PbSi3C4 in Pmm2 | PET-MAD-S 1.6 (machine-learned potential) | enthalpy of formation 0.24 eV atom⁻¹